Computed values

[PBE+D3(BJ)] tetragonal Bi4O4Br3Cl (I4mm): formation energy from the elements = -1.33 eV per atom